{"formula": "alluaudite-like NaCo₃H₂P₃O₁₂", "xc": "r²SCAN+U", "unsigned quadrupole coupling constant (QCC) of H [MHz]": 0.104, "highest nuclear quadrupole resonance frequency of hydrogen [MHz]": 0.086}
{"formula": "Ca₂H₃Br", "sg": "#164", "xc": "r2SCAN", "unsigned quadrupole coupling constant (QCC) of Br [MHz]": 40.8, "highest nuclear quadrupole resonance frequency of bromine [MHz]": 20.4}